Calculated properties

Compound	System	Theory	Remark	Result
a-Ga2O3	Ga atom (bonded to 5 O; to 4 O without the defect; 3.74 Å from the defect) at interstitial H (charge -1; as H on metal; nearest metals Ga at 1.5 Å, Ga at 2.4 Å, Ga at 3.1 Å, Ga at 3.2 Å and Ga at 3.3 Å)	HSE06 on r²SCAN geometries	such values missed their lab check; a learned potential made the glass; usually not the lowest form at this charge	quadrupole coupling C_Q of ⁷¹Ga 19.2 MHz
amorphous indium-gallium oxide (1:2 In:Ga)	Ga atom (bonded to 4 O; 3.09 Å from the defect) at interstitial H (charge +1; as a hydroxyl; nearest metals Ga at 2.4 Å, In at 2.6 Å, Ga at 3.1 Å, Ga at 3.2 Å and In at 3.2 Å)	HSE06 on r²SCAN geometries	such values missed their lab check; a learned potential made the glass; includes a lasting rearrangement of the glass	quadrupole coupling C_Q of ⁷¹Ga -25.6 MHz
amorphous indium gallium zinc oxide with an atomic ratio of In:Ga:Zn = 2:3:1	Ga atom (with a share of the trapped electrons; neighbours O at 1.88, 1.91 and 1.95 Å; nearest metal In at 2.65 Å; 1.81 Å from the defect) at an O vacancy (charge 0; the missing O was bonded to 1 In and 2 Ga; nearest metals In at 1.3 Å, Ga at 1.8 Å, Ga at 2.4 Å, In at 3.3 Å and Zn at 3.5 Å)	r²SCAN	such values missed their lab check; a learned potential made the glass	quadrupole coupling C_Q of ⁷¹Ga -19.8 MHz; field-gradient asymmetry η 0.27
amorphous gallium-zinc oxide (5:1 Ga:Zn)	Ga atom (bonded to 4 O; 3.59 Å from the defect) at an O vacancy with one H 2.2 Å away (charge -1; as H on metal; the missing O was bonded to 2 Ga and 1 Zn; the metals nearest to the vacant site are Ga at 1.4 Å, Ga at 1.6 Å, Zn at 2.4 Å, Ga at 2.7 Å and Zn at 3.1 Å)	LAK on r²SCAN geometries	such values missed their lab check; a learned potential made the glass; metals trap two of the electrons	quadrupole coupling C_Q of ⁷¹Ga -7.0 MHz
amorphous Ga-Zn oxide (Ga:Zn = 1:1)	Ga atom (neighbours O at 1.81, 1.87 and 1.87 Å; H at 1.59 Å; nearest metal Zn at 2.93 Å; 1.59 Å from the defect) at an O vacancy holding one H (charge -1; as H on metal; the missing O was bonded to 2 Ga and 1 Zn; nearest metals Ga at 1.8 Å, Ga at 1.8 Å, Zn at 2.4 Å, Zn at 3.0 Å and Zn at 3.3 Å)	r²SCAN	such values missed their lab check; a learned potential made the glass; metals trap two of the electrons	quadrupole coupling C_Q of ⁷¹Ga -16.2 MHz; field-gradient asymmetry η 0.35
a-InGaZnO4 model prepared by cooling at 3 K/ps	Ga atom (bonded to 6 O; 3.31 Å from the defect) at interstitial H (charge -1; as a hydroxyl; nearest metals Ga at 2.4 Å, Zn at 2.4 Å, In at 2.5 Å, In at 2.8 Å and Ga at 3.3 Å)	HSE06 on r²SCAN geometries	such values missed their lab check; a learned potential made the glass; it may ionize in a larger cell; metals trap two of the electrons, and in HSE06 such forms are almost never as stable as charge +1; includes a lasting rearrangement of the glass	quadrupole coupling C_Q of ⁷¹Ga 10.1 MHz
amorphous gallium-zinc oxide (2:1 Ga:Zn)	Ga atom (bonded to 4 O; 3.94 Å from the defect) at interstitial H (charge +1; as a hydroxyl; nearest metals Ga at 2.3 Å, Zn at 2.5 Å, Zn at 2.5 Å, Ga at 2.9 Å and Ga at 3.1 Å)	LAK on r²SCAN geometries	such values missed their lab check; a learned potential made the glass	quadrupole coupling C_Q of ⁷¹Ga 11.0 MHz
amorphous indium gallium zinc oxide with an atomic ratio of In:Ga:Zn = 3:1:1	Ga atom (bonded to 4 O at 1.82 to 1.98 Å), no defects, quench #5	HSE06 on r²SCAN geometries	such values missed their lab check; a learned potential made the glass	quadrupole coupling C_Q of ⁷¹Ga 27.2 MHz
amorphous indium gallium zinc oxide with an atomic ratio of In:Ga:Zn = 2:1:2	Ga atom (neighbours O at 1.84, 1.85 and 1.86 Å; H at 1.62 Å; nearest metal Zn at 2.95 Å; 1.62 Å from the defect) at an O vacancy holding one H (charge +1; as H on metal; the missing O was bonded to 1 In, 1 Ga and 1 Zn; nearest metals Ga at 1.9 Å, Zn at 2.2 Å, Zn at 2.7 Å, In at 3.0 Å and Ga at 3.7 Å)	LAK on r²SCAN geometries	such values missed their lab check; a learned potential made the glass	quadrupole coupling C_Q of ⁷¹Ga -10.2 MHz; field-gradient asymmetry η 0.64
amorphous indium gallium zinc oxide with an atomic ratio of In:Ga:Zn = 1:2:1	Ga atom (bonded to 4 O at 1.84 to 1.93 Å), no defects, quench #6	HSE06 on r²SCAN geometries	such values missed their lab check; a learned potential made the glass	quadrupole coupling C_Q of ⁷¹Ga 23.5 MHz
amorphous In-Ga-Zn oxide (In:Ga:Zn = 3:2:1)	Ga atom (bonded to 4 O; 2.57 Å from the defect) at interstitial H (charge -1; as a hydroxyl; nearest metals In at 2.4 Å, Zn at 2.4 Å, In at 2.5 Å, Ga at 2.6 Å and In at 3.1 Å)	r²SCAN	such values missed their lab check; a learned potential made the glass; metals trap two of the electrons, and in HSE06 such forms are almost never as stable as charge +1	quadrupole coupling C_Q of ⁷¹Ga 13.8 MHz; field-gradient asymmetry η 0.69
amorphous indium-gallium oxide (1:5 In:Ga)	Ga atom (bonded to 5 O at 1.88 to 2.13 Å), no defects, quench #8	r²SCAN	such values missed their lab check; a learned potential made the glass	quadrupole coupling C_Q of ⁷¹Ga 13.5 MHz; field-gradient asymmetry η 0.47
amorphous indium-gallium oxide (2:1 In:Ga)	Ga atom (bonded to 4 O; 3.24 Å from the defect) at interstitial H (charge +1; as a hydroxyl; nearest metals In at 2.3 Å, In at 2.6 Å, In at 2.7 Å, In at 2.7 Å and Ga at 3.0 Å)	r²SCAN	such values missed their lab check; a learned potential made the glass; the sign means little, as η is near 1	quadrupole coupling C_Q of ⁷¹Ga 14.9 MHz; field-gradient asymmetry η 0.91
amorphous indium-gallium oxide (1:1 In:Ga)	Ga atom (with a share of the trapped electrons; neighbours O at 1.89, 1.89, 2.02 and 2.16 Å; nearest metal In at 2.72 Å; 1.71 Å from the defect) at an O vacancy holding one H (charge -1; as H on metal; the missing O was bonded to 1 In and 3 Ga; nearest metals In at 1.5 Å, Ga at 1.7 Å, Ga at 2.1 Å, Ga at 2.7 Å and Ga at 3.0 Å)	LAK on r²SCAN geometries	such values missed their lab check; a learned potential made the glass; metals trap two of the electrons, and in HSE06 such forms are almost never as stable as charge +1; includes a lasting rearrangement of the glass	quadrupole coupling C_Q of ⁷¹Ga -18.0 MHz; field-gradient asymmetry η 0.80
amorphous indium gallium zinc oxide with an atomic ratio of In:Ga:Zn = 1:4:1	Ga atom (bonded to 5 O; 3.22 Å from the defect) at interstitial H (charge -1; as a hydroxyl; nearest metals Ga at 2.5 Å, Ga at 2.5 Å, Ga at 2.7 Å, Ga at 2.9 Å and Zn at 2.9 Å)	LAK on r²SCAN geometries	such values missed their lab check; a learned potential made the glass; metals trap two of the electrons, and in HSE06 such forms are almost never as stable as charge +1; includes a lasting rearrangement of the glass	quadrupole coupling C_Q of ⁷¹Ga 10.8 MHz
amorphous indium gallium zinc oxide with an atomic ratio of In:Ga:Zn = 1:3:2	Ga atom (bonded to 4 O at 1.80 to 1.90 Å), no defects, quench #6	HSE06 on r²SCAN geometries	such values missed their lab check; a learned potential made the glass; the sign means little, as η is near 1	quadrupole coupling C_Q of ⁷¹Ga -16.3 MHz